Calculated properties

Formula  Space group  Case  expt.  Method  Remark  Result
YMnAlS4  No. 74  -  -  r2SCAN  not the ground state  near-Fermi-level density of states (DOS, window half-width ≈ 0.4 eV) 0.075 states/eV per atom; spin polarization near the Fermi level 85.58 %; highest spin magnetic moment among all atomic sites 4.383 Bohr magnetons
Au2Cu4Sn3Bi3  No. 156  -  -  LDA  -  near-Fermi-level density of states (DOS, window half-width ≈ 0.4 eV) 0.415 states/eV per atom
lithium aluminum selenide (LiAlSe2)  No. 122  neutral vacant Se site (Vac_{Se}), 32 atoms per supercell, pure elements as reference  -  HSE06  -  energy of formation 3.53 eV
TiSnSe4  No. 13  Te dopant on a Se site (Te_{Se}) (next to 2 Sn and 1 Ti), x_Te = 12.5%  -  rVV10  -  near-Fermi-level density of states (DOS, window half-width ≈ 0.4 eV) 0.440 states/eV per atom
La9Al3O2  P-3m1  F substituting for O, 1 in 4  -  HSE06  -  ΔE_sub 0.89 eV
Rb2NaRhBr6  -  (10-10) surface slab, approximately 13 Å thick, indexed in the ordered unit cell, with K on the outermost Rb sites  -  PBEsol  -  CBM depth below vacuum 3.82 eV
Zr5NiZn4  P4/mmm  (110) surface, 9.2 Å film  -  r²SCAN+rVV10  -  theoretical band gap 0.00 eV
Cs2PtF4Br2  No. 139  -  -  N12  -  harmonic mean of the directional hole effective masses 1.974 m₀
TaMo2S6  No. 8  -  -  vdW-DF3-opt2  doubtful: it includes the strain energy of another functional's geometry  formation enthalpy -1.11 eV atom⁻¹
NiAs-type niobium monosulfide  -  Te dopant on a S site (Te_{S}), 1/18 substitution  -  HSE06  -  near-Fermi-level density of states (DOS, window half-width ≈ 0.4 eV) 0.500 states/eV per atom
Sc2PTe2  No. 166  -  -  r²SCAN-L  -  near-Fermi-level density of states (DOS, window half-width ≈ 0.2 eV) 0.496 states/eV per atom
MgSnPAs  No. 24  Ge dopant on an As site (Ge_{As}), 1/8 substitution  -  PBEsol+SOC  -  M_tot per cell 0.924 Bohr magnetons; highest spin magnetic moment among all atomic sites 0.232 Bohr magnetons; largest magnitude of the atomic orbital moment μ_L 0.002 Bohr magnetons
TlIO4  I41/a  -  -  HSE06  -  theoretical maximum gap around the Fermi energy 3.142 eV; theoretical occupied-unoccupied gap 3.142 eV
Hg3Zn3Se4Te2  No. 8  neutral Zn self-interstitial (Zn_{i}), 36-site supercell  -  HSE12  doubtful: the step to a band edge, which was taken from another method's bands, may not hold here  theoretical maximum gap around the Fermi energy 1.083 eV; theoretical occupied-unoccupied gap 1.083 eV
NbVO5  No. 62  Ge dopant on a Nb site (Ge_{Nb}), 1/4 substitution  -  r2SCAN  -  lattice parameter a 11.78 Å; unit cell dimension b 5.486 Å; c-axis lattice parameter 6.886 Å; avg. dopant–NN distance (6 neighbors) 1.867 Å; change in average atomic volume -3.622 %
TiTaC2  No. 10  vanadium dopant on a Ti site (site 2 of 2), 1/6 substitution  -  PBEsol  -  ΔE_sub 1.22 eV
(100)-oriented Pt4CuGa surface  No. 12  t_film = 16.5 Å  -  r2SCAN  -  mean NN distance 2.604 Å; film thickness t from the outermost nuclear positions 14.42 Å; minimum nearest-neighbour distance 2.565 Å
PtCdAg3  No. 8  -  -  SOGGA  doubtful: it includes the strain energy of another functional's geometry  formation enthalpy -0.06 eV atom⁻¹
chalcopyrite AGSe  -  Fe dopant on a Ga site (Fe_{Ga}), x_Fe = 25%  -  rMGGAC  -  M_tot per cell 5 Bohr magnetons; highest spin magnetic moment among all atomic sites 3.816 Bohr magnetons
copper gallium diselenide (CuGaSe2)  No. 121  -  CuGaSe2 (chalcopyrite, I-42d): band gap = 1.63 eV (298 K)  ωB97X  -  theoretical band gap 6.50 eV
(11-20)-oriented AgAuAl2O4 surface  No. 187  t_film = 7.2 Å  -  r2SCAN  -  mean NN distance 1.890 Å; film thickness t from the outermost nuclear positions 6.011 Å; minimum nearest-neighbour distance 1.764 Å
(100)-oriented Ni4Cu3Zn surface  No. 139  t_film = 9.9 Å  -  HSE06  doubtful: it includes the strain energy of another functional's geometry  surface formation energy 1.73 J m-2
SrRuGa  P4/nmm  -  -  MS1  -  near-Fermi-level density of states (DOS, window half-width ≈ 0.2 eV) 0.563 states/eV per atom
Cs2CuAuBr6  I4/mmm  (100) surface, 7.5 Å film  -  HSE06  -  mean NN distance 2.660 Å; film thickness t from the outermost nuclear positions 7.250 Å; minimum nearest-neighbour distance 2.255 Å